{"formula": "Ba3 I2 Si1", "sg": "Fddd, no. 70", "xc": "r2SCAN+rVV10", "G [GPa]": 12.5, "modulus of elasticity in tension [GPa]": 31.7, "Poisson's ratio σ": 0.26, "theoretical density [g/cm³]": 4.43, "B [GPa]": 22.5, "universal anisotropic index": 1.1}
{"formula": "Ni1 Pd1 Ta1 Te3", "sg": "P2_1/m, no. 11", "xc": "r2SCAN+rVV10", "DOS at EF with SOC [per eV per atom]": 0.38}